Relaxed structures from a DFT study of the aqueous cleavage of the Si-F bond of Si(SiH3)3-F (a cluster model of silicon after a halogen's etch) by water (helped by HF); 3 further explicit waters

They can include metastable forms and fragments. Learned potentials proposed many of the starting structures.

The products' complex (2 F, 18 H, 4 O and 4 Si atoms, singlet), relaxed in B3LYP-D4 in a continuum of water:
28
pbc="F F F"
Si 0.26 -2.981 1.082
Si -0.042 -1.295 -0.525
Si 1.898 0.029 -0.712
Si -0.506 -2.274 -2.615
F -2.173 1.347 -1.878
O -0.856 1.376 2.024
F -0.085 3.312 0.927
O -0.786 3.276 -1.59
O -1.341 -0.356 -0.003
O 1.174 0.378 3.464
H 0.495 -2.403 2.432
H 1.442 -3.798 0.702
H -0.933 -3.866 1.15
H 2.317 0.573 0.607
H 1.659 1.17 -1.636
H 3.01 -0.797 -1.255
H -1.753 -3.083 -2.556
H 0.623 -3.164 -2.993
H -0.666 -1.237 -3.669
H -0.112 0.985 2.564
H -1.587 2.198 -1.761
H -1.073 0.704 1.325
H 1.959 0.375 2.892
H -0.513 3.331 -0.633
H -1.72 0.262 -0.674
H -1.272 4.095 -1.779
H -0.437 2.401 1.445
H 1.02 -0.559 3.665
